DFT results

compound & symmetry & functional & density of states N(E) averaged over approximately E$_F$ ± 0.4 eV [states/eV per atom] \\
\hline
tetragonal PbCs$_2$ClI$_5$ & I4mm, tetragonal & TASK & 0.493 \\